Computed values

Formula & Symmetry & System & Theory & Remark & Result \\
\hline
rhombohedral double perovskite Ba2BiTaO6 & - & +2% biaxial strain in the (0001) plane, other dimensions held & DFT (PBEsol) & - & me* 0.49 mₑ \\
Ba2TiSnO6 & Amm2, no. 38 & +2.4% uniaxial strain along [001] & DFT (PBEsol) & - & longest O–neighbour distance in the first coordination sphere 2.081 angstrom; mean transverse strain ε_trans -0.402 % \\
ScRuGe & P-62m, no. 189 & -1.2% biaxial strain in the (0001) plane & r2SCAN meta-GGA & - & strain along the (0001) plane normal 1.436 % \\
SnZnO2 & Pm, no. 6 & at 2 GPa & rev-vdW-DF2 & - & longest O–neighbour distance in the first coordination sphere 2.131 angstrom; (V − V0)/V0 -11.12 % \\
ordered Si0.125Ge0.875 & Pmm2, no. 25 & +1% biaxial strain in the (100) plane & Tersoff (force field) & - & volume per atom 23 Å3/atom \\
molybdenum diselenide & - & atomically thin sheet, -1.2% uniaxial strain in its plane, at right angles to a shortest lattice vector & HSE03 & - & electron affinity (EA) 3.6 eV \\
Li2CaSrH6 & P4/mmm, no. 123 & - & DFT (PBE) & doubtful & hole conductivity effective mass (directional harmonic mean) 0.317 mₑ \\
SrMnTiSe4 & Imma, no. 74 & - & DFT-LDA & doubtful: it includes the strain energy of another functional's geometry & formation enthalpy -1.0 eV/atom \\
Sb2Se2Te & - & atomically thin sheet, +1.5% biaxial strain in its plane & LAK & doubtful & E_vac − E_VBM 5.8 eV \\
Rb2RuHgF6 & Fm-3m & - & DFT (PBEsol) & - & net magnetic moment μ 0.2 μB/atom \\
ordered Mg0.125Zn0.875S & P3m1, no. 156 & - & HSE06@PBE & - & calculated bandgap energy 3.3 eV \\
InAlP2 & P-4m2 & +1% biaxial strain in the (001) plane & DFT (PBE) & without LO-TO splitting & ω_max(Γ) 392 cm^-1 \\